HSE06 ΔSCF on r2SCAN geometries predicts that interstitial O (Oᵢ) in bixbyite yttrium oxide (charge 0, atom: Y with 7 O at 2.21 to 2.36 Å, 2.2 Å from the defect) (remark: such values missed their lab check, which had only other elements) has a core-level Y 3d binding-energy shift (relative to the same site in the perfect crystal) of -0.20 eV and a core-level Y 3d binding-energy shift (relative to the mean over Y's sites in the perfect crystal) of -0.23 eV.
HSE06 + transition-state theory with a kT/h prefactor gives an O vacancy near the monoclinic-HfO₂(001)/amorphous-SiO₂ interface (0.5 Å into the monoclinic HfO2 from interface 2, total charge +1, reaction: H in the O vacancy → the vacancy + H on a nearby anion) (remark: one path at one site in one model; not checked against measurements) a log10 of the zero-point-corrected forward rate per second (at 125 °C) of -17.7, a log10 of the zero-point-corrected forward rate per second (at 400 °C) of -4.9, a log10 of the zero-point-corrected reverse rate per second (at 125 °C) of 9.1 and a log10 of the zero-point-corrected reverse rate per second (at 400 °C) of 10.9.
B2GP-PLYP-D3(BJ)//ωB97X-D3(BJ) predicts that the reaction TaCl₄(OH)(g) + e⁻ → TaCl₄⁺(g) + OH(g) + 2e⁻ (remark: not checked against measurements) has a thermochemical threshold energy at 0 K of 11.46 eV.
ωB97X-D3(BJ) predicts that the transition state of the gas-phase reaction Ru(cyclo[CHCHCHCHN])(EtCp) + Si(OH)(NH2)3 → Ru(cyclo[CHCHCHCHN])(OSi(NH2)3) + EtCpH (singlet path; second reactant: a molecular model of a silanol on nitride; surface modeled: silicon nitride; EtCpH: 1-ethylcyclopentadiene) (remark: another of the model's groups binds in the highest saddle, which may lie too low) has a Ru-C distance (breaking bond) of 2.37 Å, a Ru-C Mayer bond order (breaking bond) of 0.93, a H-O distance (breaking bond) of 1.21 Å, a H-O Mayer bond order (breaking bond) of 0.41, a Ru-O distance (forming bond) of 2.17 Å and a Ru-O Mayer bond order (forming bond) of 0.40.
HISS predicts that a +2 charged peroxide defect (self-trapped holes) in amorphous Ga₂O₃ (on atoms within a few Å of an O site at the top of the valence band, originally bonded to Ga at 1.78 Å, Ga at 1.92 Å, Ga at 1.94 Å) (remark: a learned potential made the glass; not checked against measurements, and a related check on crystals missed; a single hole may be bound too weakly; one site in one model; a lower form of another sort isn't counted) has an effective correlation energy U of -1.87 eV.
r2SCAN+rVV10 gives one Ar atom in BPSG oxide with atomic ratios B/Si = 3/14 and P/Si = 2/14 (simulation cell Si₂₈B₆P₄O₇₅) (at one cell's lowest site, centred 3.1 Å from the nearest atom of the undisturbed glass, closest contact Ar to O 3.19 Å, at rest) (remark: the glass is a bond-switching model) a Bader charge of Ar of 0.00 e, a largest displacement of an atom of the glass of 0.09 Å and a strain energy of the glass of 0.00 eV.
PBE0-D3(BJ)//ωB97X-D3(BJ) predicts that the gas-phase ion-pair formation e⁻ + ZnEt(OEt) → Zn(OEt)⁻ + C2H5⁺ + e⁻ (remark: not checked against measurements) has a thermochemical threshold energy at 0 K of 9.37 eV.
r2SCAN meta-GGA predicts that a Re dopant on an Al site (ReAl) in wurtzite aluminum nitride (charge 0) has a Bader charge of N (mean over 2 atoms 3.6 Å from the defect's centre) of -2.40 e and a Bader charge of Al (one atom 4.5 Å from the defect's centre) of 2.40 e.
LAK with a full core hole on r2SCAN geometries gives an O atom (of a hydroxyl; neighbours Zn at 1.97 Å (which has 4 O), Zn at 1.99 Å (5 O); H at 0.972 Å; 0.97 Å from the defect) at interstitial H (charge +1; as a hydroxyl; nearest metals Zn at 2.4 Å, Zn at 2.5 Å, In at 2.7 Å, Ga at 2.7 Å and Zn at 2.8 Å) in amorphous InGaZnO₄ cooled from the melt at 3 K/ps (1 eV broadening, energy scale calibrated to ZnO's measured peak) (remark: not checked against measurements; a learned potential made the glass; includes a lasting rearrangement of the glass) a peak cross-section of the O K-edge absorption (1st of 3 peaks) of 1.42 Mb, a peak cross-section of the O K-edge absorption (2nd of 3 peaks) of 0.57 Mb and a peak cross-section of the O K-edge absorption (3rd of 3 peaks) of 0.49 Mb.
HSE06 (relaxed in HSE06) predicts that N occupying the oxygen site in amorphous 2:1:1 In-Ga-Zn oxide (at an O site originally bonded to Ga at 1.87 Å, In at 2.10 Å, In at 2.25 Å) (remark: a learned potential made the glass; not checked against measurements, and a related check on crystals missed; one site in one model) has an effective correlation energy U of -0.21 eV.
DFT-LDA gives tetragonal (P42/nmc) Hf0.5Zr0.5O2 with Ga on 6.25% of the cation sites and compensating vacancies on 1.56% of the O sites (clamped to the polar phase's (001) plane at -3% biaxial strain, in its own lowest orientation, one quasi-random Hf15Zr15Ga2O63 cell) (remark: not checked against measurements) a mean optical permittivity of 5.32.
r2SCAN+rVV10 gives a single Mo adatom on free-standing monolayer h-BN with one B monovacancy under 6% biaxial tensile strain (where it lands, in a periodic sheet of 71 atoms) a highest filled level relative to the vacuum (on the atom's side) of -4.53 eV and a lowest empty level relative to the vacuum (on the atom's side) of -2.16 eV.
rev-vdW-DF2 gives the elementary step CH₂CH* + * → CH₂* + CH* on Rh(211) (remark: this method missed its lab check) an activation barrier from the adsorbed reactant of 0.99 eV.
rev-vdW-DF2 predicts that cyclo[CH(SiH)CHCHCHCH] adsorbed on Sc/Si-terminated ScSi(010) (axes c < a < b) (remark: this method missed its lab check; the program warned about an electronic state) has a formation energy (against SiH4(g), CH4(g) and H2(g)) of 4.47 eV.
r2SCAN on r2SCAN+rVV10 geometries predicts that the reaction Si-Si + NH3 → Si-NH2 + H-Si of one molecule with one Si-Si bond in hydrogenated amorphous silicon carbide (SiC:H) with 42% H (modelled as Si40C44H60) (at one 2.47 Å bond picked for a low transition state, with the attacked Si bonded to 3 C and 1 Si, and the leaving Si to 3 C and 1 Si at angles of 101°, 110° and 119° to the bond) (remark: barely checked against measurements; the glass is a bond-switching model; probably about 0.2 eV too low, to judge by coupled cluster on molecules) has a transition-state energy (relative to the free gas and the empty glass) of 1.79 eV and an activation barrier (from the molecule's lowest state beside the bond) of 0.79 eV.
rev-vdW-DF2 gives Au_ads on the S surface of free-standing monolayer 2H-WSSe (Janus) (remark: not checked against measurements) a binding energy of the free neutral atom to the sheet (positive if bound) of 0.87 eV.